{"formula": "tricarbonyl(1,3-cyclohexadiene)ruthenium adsorbed on bare Mo(110)", "case": "coverage 0.89 per nm², intact", "xc": "r2SCAN+rVV10", "shortest bond length between an Ru atom of the adsorbate and an Mo atom of the surface [Å]": 2.74, "shortest bond length between an C atom of the adsorbate and an Mo atom of the surface [Å]": 2.17, "shortest bond length between an O atom of the adsorbate and an Mo atom of the surface [Å]": 2.15, "largest-magnitude change in C-O bond length on adsorption (signed) [Å]": 0.193, "largest-magnitude change in Ru-C bond length on adsorption (signed) [Å]": 0.114, "largest change in C-C bond length on adsorption [Å]": -0.015}